Computed values

formula	symmetry	case	functional	remark	result
reaction Cu(acac)2* → Cu(CH3C(O)CHC(CH2)O)(acac)* + H* on Al-terminated θ-CuAl2(001) precovered with 1.6 acac per nm²	-	1.83 nm² cell, acac: acetylacetonate	harmonic transition-state theory on RPBE//rev-vdW-DF2	the surface itself rearranges; the layer rearranges into a higher form than its reference, and a lower one may exist; may be too fast, as any rise to the separated fragments isn't counted	log10 of the reactive uptake coefficient at 300 °C, excluding site blocking by the layer -13.5
aqueous cleavage of the B-O bond of B(OH)2-OSi(OH)3 (a cluster model of borosilicate glass) by HF with acetic acid	-	associative mechanism, 3 additional explicit waters, preformed etchant complex at 1 mol/L	ωB97M-V/SMD//B3LYP-D4	this method missed its lab check	Gibbs free energy of the fourth transition state (B-O bond cleavage) relative to the separated reactants at 25 °C 33.3 kJ mol⁻¹; Gibbs free energy of the product complex relative to the separated reactants at 25 °C 15.1 kJ mol⁻¹
aluminum antimonide	F-43m	interstitial H at the intrinsic stacking fault on (111), net charge +1 e	r²SCAN	not checked against measurements	minimum segregation energy over sites in the planar fault, for the side of the polar fault on which the defect has the lower energy, negative if bound to the fault -0.031 eV
oxygen vacancy near the a-HfO2/a-Al2O3 interface	-	1.9 Å into the amorphous HfO2 from interface 1, total charge 0, reaction: the O vacancy + H2 → 2 H on its cations	HISS	one path at one site in one model; not checked against measurements	forward energy barrier 0.13 eV; barrier height for the reverse reaction 1.49 eV; energy of the final state relative to the initial state -1.36 eV
AlCl3 adsorbed on α-quartz SiO2(10-10) with 7.6 vicinal silanols per nm²	-	intact molecule, surface coverage 0.76 nm^-2	CCSD(T)-corrected RPA+rSE//r²SCAN+rVV10	not checked against measurements; counts from the monomer, though the vapour can be largely dimers	adsorption energy (negative if bound) -1.68 eV
amorphous indium gallium oxide with an atomic In:Ga ratio of 3:1	-	In atom (bonded to 5 O; 2.80 Å from the defect) at an O vacancy (charge +2; the missing O was bonded to 2 In and 1 Ga; nearest metals In at 2.1 Å, Ga at 2.4 Å, In at 2.8 Å, In at 3.1 Å and In at 3.5 Å)	HSE06 on r²SCAN geometries	such values missed their lab check, which had only other elements; a learned potential made the glass; includes a lasting rearrangement of the glass	¹¹⁵In NQCC (C_Q) -359 MHz
amorphous Al2O3 on amorphous In3GaZn2O8	-	O atom (bonded to 2 Zn at 1.94 to 2.11 Å and 2 In at 2.17 to 2.20 Å; 7.0 Å into the amorphous In3GaZn2O8 from the interface) in a stack	HSE06 ΔSCF	atoms' shifts narrowly missed their lab check; one small model of the interface	core-level shift (CLS) of O 1s from its mean binding energy at interior sites of the amorphous In3GaZn2O8 -0.17 eV
bare Pt(111)	-	reaction Ru(dmbd)(CO)3 → C9H9O3Ru* + H* (by C-H scission; Ru(dmbd)(CO)3 = tricarbonyl(2,3-dimethylbutadiene)ruthenium), 1.07 nm² cell	r²SCAN+rVV10	its electronic state is in doubt	Bader atomic charge of the C atom taking part in the reaction, at the transition state -0.16 e; Bader atomic charge of the H atom taking part in the reaction, at the transition state 0.06 e
single Ru adatom at an A step (with a square microfacet), with Cu in every third site of its edge, of Ru(0001)	-	-	transition-state theory on r²SCAN+rVV10 with PBEsol's prefactor	this method missed its lab check on barriers; the program warned about an electronic state; the slab's magnetism may be an artefact; the added element's arrangement is assumed	on-terrace surface-diffusion hopping rate per path at 25 °C 21 s⁻¹; on-terrace surface-diffusion hopping rate per path at 100 °C 3800 s⁻¹; on-terrace surface-diffusion hopping rate per path at 250 °C 1.4e+06 s⁻¹; on-terrace surface-diffusion hopping rate per path at 400 °C 3.7e+07 s⁻¹
In-Ga-Zn oxide (amorphous, 1:3:2 metal atomic ratio)	-	O atom (bonded to 4 Zn at 1.93 to 2.00 Å), no defects, quench #7	r²SCAN	such values missed their lab check; a learned potential made the glass	¹⁷O quadrupolar coupling constant C_Q -1.82 MHz; electric field gradient asymmetry parameter 0.08
ZrF4(s)	C2/c	etch reaction ZrF4(s) + 2 pyridine(g) → ZrF4(py)2(g) (py = pyridine)	r²SCAN+rVV10	-	ΔE_overall per atom removed 0.44 eV
amorphous In2O3	-	In atom (bonded to 6 O; 3.41 Å from the defect) at interstitial H (charge +1; as a hydroxyl; nearest metals In at 2.6 Å, In at 2.6 Å, In at 2.7 Å, In at 3.1 Å and In at 3.3 Å)	HSE06 on r²SCAN geometries	such values missed their lab check, which had only other elements; a learned potential made the glass	¹¹⁵In NQCC (C_Q) 203 MHz
W((CH3)3CN)2(CH3NCH2)(N(CH3)2) adsorbed on Si-terminated tetragonal WSi2(112)	-	-	rev-vdW-DF2	-	Bader charge on the adsorbate (net) -1.47 e; Δφ on adsorption at 1.66 nm² per adsorbate -1.23 eV; highest unscaled harmonic adsorbate frequency ω_max 3068 1/cm
Cl-terminated Si(111) with one Cl per top-layer Si atom	-	etch step Cl2(g) → Cl (held as an anion, near the surface but with no covalent bond to it) + Cl (on its neighbour Si and the site's own Si), with the surface's Si-Si (the named bond) parted (the first reaction of Cl2 near the Si-Si back bond of (*Si)2SiCl2; once the site has reacted with 1 Cl2), cell area 1.15 nm²	rev-vdW-DF2//r²SCAN+rVV10	r2SCAN+rVV10 missed its lab check on barriers; an adsorbed atom starts beneath the surface; another bond may react more easily; includes the strain of a crowded layer	barrier height measured from the adsorbed state 1.13 eV; saddle-point energy relative to the separated reactants 0.93 eV; energy barrier for the back reaction 1.19 eV; overall energy barrier (largest energy rise from any state to any later state) 1.13 eV
the aqueous cleavage of the Si-O bond of SiF3-OSi(OH)F2 (a cluster model of SiO2) by acid hydrolysis with H3O⁺	-	3 further explicit waters, etchant at 1 mol/L, associative path	r²SCAN-D4/SMD//B3LYP-D4	this method missed its lab check; probably too high, as the hydronium must stay beside the bond	Gibbs free energy of the reactant complex relative to the separated reactants at 25 °C 25.8 kJ mol⁻¹; first transition-state free energy referenced to the reactants at infinite separation (silicon–oxygen bond formation, 25 °C) 48.5 kJ mol⁻¹; Gibbs free energy of the intermediate (adduct) relative to the separated reactants at 25 °C 37.6 kJ mol⁻¹; G(TS2) − ΣG(isolated reactants) for Si–O bond breaking with 2 H transfers at 25 °C 60.7 kJ mol⁻¹; Gibbs free energy of the product complex relative to the separated reactants at 25 °C 46.7 kJ mol⁻¹
In-Ga-Zn oxide (amorphous, 1:3:6 metal atomic ratio)	-	O atom (bonded to 1 In and 3 Zn; 3.62 Å from the defect) at an O vacancy (charge 0; the missing O was bonded to 1 Ga and 3 Zn; nearest metals Zn at 1.5 Å, Zn at 1.6 Å, Zn at 1.9 Å, Ga at 2.6 Å and Zn at 3.1 Å)	r²SCAN	not checked against measurements; a learned potential made the glass; includes a lasting rearrangement of the glass; with the core hole its sign may differ	O 1s binding energy shift without final-state effects, relative to the O average in the defect-free film -0.40 eV; defect-induced initial-state shift in the O 1s binding energy of the same atom 0.12 eV
gas-phase ion-pair formation e⁻ + SiCl(OMe)3 → SiCl(OMe)2⁻ + OCH3⁺ (rearranged) + e⁻	-	-	r²SCAN-D4//ωB97X-D3(BJ)	not checked against measurements	0 K thermochemical threshold energy 10.50 eV
Si-doped antipolar orthorhombic Pbca Hf0.5Zr0.5O2 with 6.25% of the cation sites occupied by Si	-	in-plane cell vectors of the polar phase's (111) plane scaled by 0% biaxial strain, own orientation of lowest energy, one special quasi-random Hf15Zr15Si2O64 cell	GGA-PBEsol	not checked against measurements	relative energy with respect to the ferroelectric Pca2_1 film 19.5 meV per formula unit
wurtzite ZnO with 50% Mg on the cation sublattice	-	(0001) film, εxx = εyy = +1%, single SQS cell (Zn24Mg24O48)	r²SCAN	not checked against measurements	static relative permittivity εr normal to c at constant strain 6.87; ε33^S (static) 8.16
bare W(110)	-	Si2Cl6 adsorbed on a full inhibitor layer of (dimethylamino)trimethylsilane (bound by SiMe3(NMe2) → SiC5H14N* + ½ H2; 2.0 per nm²), less one molecule per cell,, 1.48 nm² cell, gas at 10 Pa	transition-state theory on optB88-vdW//r²SCAN+rVV10	not checked against measurements; its electronic state is in doubt; with estimated vibrations	log10 of the equilibrium fractional coverage by the intact molecule at 400 °C, ignoring reactions -6.0
clean (001) surface of silicon with 2×1 periodicity	-	reaction SiH2Cl2(g) → SiHCl2* + H* (dissociative adsorption; SiHCl2 goes to the Ge atom and H to the Si atom) at neighbouring atoms of two dimers in one row (bare Si and bare Ge), surface supercell of 2.36 nm²	r²SCAN+rVV10	not checked against measurements; the path was followed in a higher electronic state	product energy referenced to the separated reactants -1.98 eV
TiAlN2	I41/amd	Zn interstitial, atomically ordered alloy	r²SCAN	-	q_Bader(Zn) 0.62 e; magnetic moment on the Zn atom 0.0 Bohr magnetons; trace of the relaxation volume tensor 20.7 Å^3; minimum Zn-N distance 1.86 angstrom; minimum Zn-Al distance 2.21 angstrom; minimum Zn-Ti distance 2.24 angstrom
gas-phase reaction SiH3OCH(CH2N(CH3)2)(CH3) → SiHOCH(CH2N(CH3)2)(CH3) + H2	-	-	transition-state theory on PBE0-D3(BJ) with Lindemann falloff	the same calculation in ωB97M-V missed its lab check on main-group rates	log10 of the first-order rate constant in s⁻¹ at 300 °C under 100 Pa of N2 -9.1
reaction Rh(CH2CHCHCH2)(Cp)* → Rh(CH2CHCHCH2)* + (Cp)* on Rh(211)	-	-	r²SCAN+rVV10//rev-vdW-DF2	this method puts whole depositions too far uphill; the slab's lower magnetic state isn't used	ΔE_rxn (species adsorbed separately) -1.19 eV